Computed values

PBEsol on r2SCAN+rVV10 geometries gives a free-standing (001) slab of monoclinic (P21/c) Hf0.5Zr0.5O2 with 6 cation layers (2×1 cell with Hf and Zr in alternating planes, unpassivated surfaces, 1 Ca replacing Hf and 1 O vacancy per 53-Å² cell, dopants in the outer cation layer at the side with the lower vacuum level before doping) (remark: the same calculation in r2SCAN+rVV10 missed its lab check) a segregation energy of Ca from the film's middle, negative if favorable of -1.991 eV per Ca.

one-shot HSE06 on r2SCAN+rVV10 orbitals and geometries predicts that an unsupported w-ZnO(10-10) film (P6_3mc, 6 cation layers) (2×1 cell with bare faces: 1 Ca substituted for Zn, 34 Å² cell, dopant layer = 2nd cation layer from the surface) (remark: the same calculation in r2SCAN+rVV10 missed its lab check) has a segregation energy of Ca from the film's middle, negative if favorable of 0.006 eV per Ca.